First-principles data

* AlAs/Ga₀.₈₁₂₅Al₀.₁₈₇₅As interface (substrate: GaAs(001)): HSE06 + spin-orbit coupling conduction band lineup (second layer measured from the first layer) 0.0418 eV, valence band lineup (first layer measured from the second layer) -0.479 eV, calculated energy gap of the first layer 1.97 eV, calculated energy gap of the second layer 1.53 eV
* Zn0.5Hg0.5Te/MgTe interface (substrate: Zn0.5Hg0.5Te(110)): HSE06 + spin-orbit coupling conduction band lineup (second layer measured from the first layer) 1.40 eV, valence band lineup (first layer measured from the second layer) 0.882 eV, calculated energy gap of the first layer 0.709 eV, calculated energy gap of the second layer 2.99 eV